Cs2PdS2 (space group Cmc21), -1.2% biaxial strain in the (100) plane by GW (G0W0@PBE) -> calculated energy gap 2.19 eV
Al2 Co3 W1 (space group P4/mmm, no. 123) by MS2 -> electronic density of states near the Fermi level (within about 0.2 eV) 0.317 states/eV per atom